DFT results

Compound  Symmetry  System  Theory  Result
Mg2ZrTaN4  Cmmm  -  HSEsol+SOC  calculated energy band gap 0.0 eV
Co5USi3  P4/mmm  -  PET-OMat-S (machine-learned potential)  volume 13 Å^3/atom
Ca4Sr2SeTe5  C2/m  -2% uniaxial deformation along [010]  GGA-PBEsol  volume 32 Å^3/atom
Sn8Ge3Pb5  Pm  -  PET-OMAD-S (machine-learned potential)  volume 34 Å^3/atom